We ran PBEsol (partly with r²SCAN force constants) + T-matrix and Boltzmann transport on the Sn_In defect in In1 N1 (defects of charge +1 at 1×10²⁰ cm⁻³, no scattering by free electrons or holes, mean over crystal directions) (remark: the same calculation in r2SCAN missed its lab check on dopants that give free carriers; the defect's scattering is probably a little low; the host's gap nearly or wholly closes in this functional) and found that its lattice thermal conductivity (T = 300 K, boundary mean free path Λb = 20 nm) is 11.4 W/mK, its lattice thermal conductivity (T = 300 K, boundary mean free path Λb = 100 nm) is 30.1 W/mK and its lattice thermal conductivity (T = 300 K, boundary mean free path Λb = 1000 nm) is 63.8 W/mK.
When the F_i defect in O1 Zn1 (-1 charge state, 1 × 10²⁰ defects per cm³, excluding phonon scattering by free carriers) is calculated with PBEsol (partly with r²SCAN force constants) + T-matrix and Boltzmann transport (remark: the same calculation in r2SCAN missed its lab check on dopants that give free carriers; the defect's scattering is probably a little low), the phonon thermal conductivity normal to the c-axis at 300 K is 35.0 W/mK and the lattice thermal conductivity along the c axis at 300 K is 38.5 W/mK.
When the reaction AlCl3 → AlCl2* + Cl* at a full inhibitor layer of aniline (bound by aniline → C6H6N* + ½ H2; 1.9 per nm²), less one molecule per cell, on clean Ru(0001) (at a gas pressure of 10 Pa, in a 1.57 nm² simulation cell) is calculated with transition-state theory on optB88-vdW//r²SCAN+rVV10 (remark: not checked against measurements; the product can fall back, so it assumes a further step that takes 1 s; with estimated vibrations), the common logarithm of the net per-site reaction rate in s⁻¹ at 150 °C, competition from other reactions ignored is 3.5, the common logarithm of the net per-site reaction rate in s⁻¹ at 250 °C, competition from other reactions ignored is 3.0 and the common logarithm of the net per-site reaction rate in s⁻¹ at 350 °C, competition from other reactions ignored is 2.6.
When a surface Hf atom (bonded to 5 O and N, and to N of the adsorbate; 1.2 Å below the adsorbate-free surface's top heavy atom) beside intact adsorbed aniline on aminated monoclinic HfO2(001) slab with 3.8 NH2 and 3.8 OH per nm², both in bridge sites (θ = 0.95 nm⁻²) is calculated with r²SCAN ΔSCF on r²SCAN+rVV10 geometries (remark: its lab check passed, but had no case like this; the surface is metastable, as it has a lower form; its calibration, in a metal, may not carry over; less sure for a transition metal in a compound), the Hf 4f7/2 core-electron binding energy (CEBE) from the adsorbate-free substrate's vacuum level on a scale anchored to one measured line is 20.57 eV.
We ran PBE0-D3(BJ) on gaseous RuO2 and found that its singlet–triplet gap, E(triplet) − E(singlet) is 38.4 kJ mol⁻¹.
When the addition reaction WOF4 + CH3OH → W(CH3O)(OH)F4 in the gas phase is calculated with ωB97M-V//ωB97X-D3(BJ) (ωB97X-V for some structures) (remark: not checked against measurements), the activation enthalpy at 298 K relative to the separated reactants on the singlet surface is 46.6 kJ mol⁻¹.
When the gas-phase reaction Al(CH3CH(CH3)O)(N(CH3)2)2 → Al(N(CH3)2)2 + CH3CH(CH3)O is calculated with a collision-limit estimate on ωB97M-V//PBE0-D3(BJ) with Lindemann falloff (remark: not checked against measurements), the log10 of the upper limit to the rate constant in s⁻¹ at 300 °C in 100 Pa of N2 is -25.1.
We ran scalar-relativistic r²SCAN on the Ge–As pair (neutral atoms, isolated) (lowest-lying state found, central collision (b = 0), energy in the centre-of-mass frame) (remark: not checked against measurements) and found that its distance of closest approach at 1 eV is 1.689 Å, its distance of closest approach at 3 eV is 1.623 Å, its distance of closest approach at 10 eV is 1.475 Å, its distance of closest approach at 30 eV is 1.273 Å, its distance of closest approach at 100 eV is 1.017 Å and its distance of closest approach at 300 eV is 0.803 Å.
When SiBr2Cl2 adsorbed on the Si-terminated HfSi(210) surface (b < c < a) is calculated with rev-vdW-DF2 (remark: this method missed its lab check), the binding energy to the surface (negative if bound) is -0.84 eV and the formation energy relative to HCl(g), SiH4(g), HBr(g) and H2(g) is -3.90 eV.
We ran r²SCAN+rVV10//rev-vdW-DF2 on CF2O* dissociation to CF2* + O* at the (211) surface of iridium (remark: not checked against measurements) and found that its ΔrE for separately adsorbed species is -0.60 eV.
We ran HSE06 hybrid DFT on O_i near the SiO2/Si3N4 interface (on the a-Si3N4 side, 2.9 Å from interface 1, bonds to Si: 2 at charge +1, 2 at charge -2) (remark: one site in one model; includes a wider rearrangement of the stack; this method missed its lab check; includes rebonding) and found that its total mass-weighted displacement, 0/-2 is 13.9 amu^½ Å.
We ran r2SCAN meta-GGA on a C DB backed by three Si atoms near the 4H-SiC(0001)/Al2O3 interface (1.0 Å into the 4H-SiC from interface 2, the C face, (000-1), of 4H-SiC against Al2O3, total charge +1, reaction: among the atoms of C-H + H in a bond of the channel, a step that breaks C-Si, C-H and Si-H and forms C-H, C-Si and O-Al) (remark: one path at one site in one model; a more direct path may be much lower; the same calculation in HSE06 missed its lab check) and found that its energy of the transition state relative to the neutral dangling bond alone, H2 in the gas and a hole at the valence edge of 4H-SiC is -0.52 eV.
When an O atom (bonded to 2 Si at 1.59 to 1.60 Å with an angle of 168°; 1.5 Å from the defect's centre; 0.3 Å into the amorphous SiO2 from the interface) at a regular Si-Si bond with added H and Cl (charge 0; 1.0 Å into the Si from the interface) in a stack of SiO2/Si(001) (model 2) is calculated with HSE06 ΔSCF (remark: atoms' shifts narrowly missed their lab check; one small model of the interface), the O 1s chemical shift relative to the same atom in the absence of the defect is 0.43 eV.
When the reaction GeH3(OH)(g) → GeH3(g) + OH(g) is calculated with CCSD(T)//ωB97X-D3(BJ) (remark: not checked against measurements), the ΔE_diss(0 K) is 4.27 eV.
When CHCHCHCHC adsorbate on the aluminum-terminated (001) face of θ-CuAl2 is calculated with rev-vdW-DF2 (remark: this method missed its lab check), the formation energy relative to CH4(g) and H2(g) is 5.71 eV.
We ran B2GP-PLYP-D3(BJ)//ωB97X-D3(BJ) on the dissociative attachment process e + ReCl5 → Cl + ReCl4⁻ in the gas phase (remark: not checked against measurements) and found that its thermochemical onset at 0 K is -0.64 eV.
When perovskite NdInO3 (stress-free, space group Pnma) is calculated with r²SCAN+rVV10 (remark: not checked against measurements; 4f levels left out), the normalized projection of the VBM onto O atoms is 0.83, the normalized projection of the VBM onto In atoms is 0.16, the relative contribution of In orbitals to the CB edge is 0.56, the relative contribution of O orbitals to the CB edge is 0.36 and the relative contribution of Nd orbitals to the CB edge is 0.07.
When the reaction hexyne → C6H10(HO)* (in which the surface's Si-O bond parts, with what it took from the surface in brackets; hexyne = 3-hexyne) on a-SiO2 (4.1 OH/nm²) (1.45 nm² of surface per supercell) is calculated with r²SCAN+rVV10 (remark: one patch of a glass that a learned potential made; the slab has a lower form), the Bader charge of the reacting Si atom at the transition state is 3.30 e and the Bader charge of the reacting O atom at the transition state is -1.28 e.
When V_O–H complex near the a-Al2O3/a-In3GaZn2O8 interface (at a depth of 1.3 Å in amorphous In3GaZn2O8 from interface 1) is calculated with TASK (remark: one site in one model; the glass itself may hold the carrier; the passivant doesn't stay bonded at the defect; includes a wider rearrangement of the stack; the same calculation in HSE06 missed its lab check), the +3/+1 CTL referenced to the VBM of amorphous In3GaZn2O8 is 1.97 eV.
We ran ωB97X-D3(BJ) on the gas-phase silylation Nb((CH3)3CN)(N(CH3)2)3 + SiH4 → Nb((CH3)3CN)(N(CH3)2)2(SiH3) + HN(CH3)2 and found that its molar reaction entropy ΔrS at T = 298 K and p = 1 bar is 59.2 J/(mol K) and its zero-point vibrational energy contribution to the heat of reaction is 10.4 kJ mol⁻¹.
When the gas-phase ion-pair formation e⁻ + HfF4(py) → HfF3(py)⁺ + F⁻ + e⁻ (py: pyridine) is calculated with B2GP-PLYP-D3(BJ)//ωB97X-D3(BJ) (remark: not checked against measurements), the thermochemical onset at 0 K is 8.83 eV.
We ran HSE06 hybrid DFT on the V_Si–O_C center in 4H-SiC (4H polytype, charge +1, spin 3/2, on the hexagonal site of C and the quasi-cubic site of Si, about Cs symmetry, nucleus: C with 4 Si at 1.88 to 1.90 Å, 2.9 Å from the atom with the most spin, mean of 4 alike) (remark: a state with opposed spins is lower; not HSE06's ground state) and found that its A(¹³C) principal value (smallest in magnitude) is 5.31 MHz, its middle principal component of the carbon-13 HFC tensor (ordered by magnitude) is 5.42 MHz, its principal ¹³C hyperfine coupling constant of largest magnitude is 10.2 MHz and its core-polarization contribution to the ¹³C isotropic hyperfine coupling constant is -1.54 MHz.
We ran rev-vdW-DF2 on the reaction SiCH3* → CH3* + Si* on Si-terminated CoSi2(111) precovered with 16.1 Si per nm² (slab area 1.12 × 10⁻¹⁴ cm² per cell) and found that its length of the breaking C-Si bond in the transition state is 2.19 Å, its modulus of the imaginary harmonic frequency of the transition structure on a rigid slab is 469 cm⁻¹, its net Bader charge of the adsorbate at the transition state is -0.07 e and its ΔZPE‡ (forward) is -0.11 eV.
When ZrO2 (Pca2₁) doped with Ce at 6.25% of the cation sublattice (film orientation (001), biaxial strain +3%, alloy model: one Zr30Ce2O64 SQS, domain state: single, tensor axes: 1 = long axis, 3 = P direction from the fluorite reference) is calculated with DFT (PBEsol) (remark: not checked against measurements), the clamped-film piezoelectric coefficient d33,f along the film normal is -8.41 pm/V.
We ran r2SCAN meta-GGA on an O atom (bonded to 1 In, 2 Ga and 1 Zn; 2.59 Å from the defect) at interstitial H (charge -1; as a hydroxyl; nearest metals Ga at 2.4 Å, Ga at 2.5 Å, Ga at 2.7 Å, In at 2.8 Å and Ga at 2.9 Å) in InGaZnO4 with an amorphous structure (remark: not checked against measurements; a learned potential made the glass; it may ionize in a larger cell; metals trap two of the electrons, and in HSE06 such forms are almost never as stable as charge +1; without the cell's charged background, about 0.2 eV higher per unit of positive charge; with the core hole its sign may differ) and found that its initial-state O 1s core-level binding energy shift relative to the O average in the defect-free film is -0.12 eV and its initial-state ΔBE(O 1s) vs. the same atom without the defect is -0.02 eV.
We ran r²SCAN-D4//ωB97X-D3(BJ) on the gas-phase ion-pair formation e⁻ + Ta(NtBu)(NEt2) → Ta(NEt2)⁻ + NtBu⁺ (rearranged) + e⁻ (remark: not checked against measurements) and found that its thermochemical onset at 0 K is 11.49 eV.
We ran r2SCAN meta-GGA on Heusler Cu2ScAl (remark: not checked against measurements) and found that its Fermi surface area (both spin channels included) is 24.7 Å⁻², its average carrier speed at the Fermi level is 6.72 ×10⁵ m/s and its g(EF), electronic density of states per atom at the Fermi level is 0.366 states/(eV atom).
When Si(OH)3–N(CH3)2 + H3O⁺(aq) (Si–N acid hydrolysis, SiCN cluster model) (3 additional explicit water molecules, 1 M etchant, associative mechanism) is calculated with LC-ωPBE-D3(BJ)/SMD//B3LYP-D4 (remark: this method missed its lab check; ωB97M-V's Si-N barriers are far below those from measured etch rates), the largest free energy barrier at 25 °C measured from the reactants or any preceding minimum is 30.1 kJ mol⁻¹ and the per-bond log10 TST rate (rate in s⁻¹) for 1 M etchant at T = 25 °C is 7.5.
When dissociative electron attachment to gas-phase NiCl(NH2) producing NiCl⁻ and NH2 is calculated with PBE0-D3(BJ)//ωB97X-D3(BJ) (remark: not checked against measurements; a ground state's spin is unsure), the thermochemical onset at 0 K is 1.74 eV.
We ran r2SCAN meta-GGA on wurtzite-type AlN with lutetium substituted on 33.3% of the cation sites ((0001)-oriented film at +2% biaxial strain, single Al32Lu16N48 special quasirandom structure) (remark: not checked against measurements) and found that its basal-plane static dielectric constant at fixed strain is 9.67 and its c-axis static dielectric constant, strain-clamped is 13.48.
We ran harmonic transition-state theory on optB88-vdW//rev-vdW-DF2 on the breakdown of the acetylacetonate complex Al(CH3CH(CH2)CH3)2(acac) into Al(CH3CH(CH2)CH3)(acac) and CH3CH(CH2)CH3 (all adsorbed) on the aluminum/nickel-terminated (110) face of NiAl (acac: acetylacetonate) (remark: the same calculation in rev-vdW-DF2 missed its lab check on barriers) and found that its log10(kf/s⁻¹) at 200 °C is 6.7, its log10(kf/s⁻¹) at 300 °C is 7.9, its log10(kf/s⁻¹) at 400 °C is 8.8, its log10 of the reverse rate coefficient in s⁻¹ per surface site at 300 °C, for unit coverages of the reacting species is 3.0 and its log10 of the reactive sticking coefficient at 300 °C is -2.0.
We ran RPBE on rescaled r²SCAN geometries on O at a vacancy trap on the Al sublattice of Al3 Ni2 (space group P-3m1) (the lowest of the inequivalent Al sites, O next to 3 Al, one Ni atom moved from its own site to a site of Al, including the vacancy's formation, O taken from O2 gas, removed Al referred to the pure element) (remark: not checked against measurements) and found that its heat of solution without zero-point correction is 0.01 eV and its energy of solution corrected for zero-point vibrations using r2SCAN frequencies is 0.04 eV.